## tellurantimony (Sb$_{2}$Te$_{3}$), interstitial B atom (B$_{\mathrm{i}}$)
HSE06 hybrid DFT results
nearest-neighbour B–Te distance, charge state +3: 2.26 Å
nearest-neighbour B–Te distance, charge state +1: 2.29 Å